NbVCO (space group P3m1, trigonal) / PBEsol / mean atomic volume: 9.9 Å^3/atom
InGaNSb (space group R3m) / PBEsol / mean atomic volume: 21.4 Å^3/atom